First-principles data

Crystal & Method & Surface free energy [J/m2] & Critical Δμ for surface clearing [eV] & Phase-boundary distance [eV] & E_segr [eV] \\
\hline
Ge in the Si(001) surface at a strain of −2.3% and Sb chemical potential Δμ = −0.12 eV & DFT-r2SCAN & 0.453 & -1.01 & 0.89 & -0.0448 \\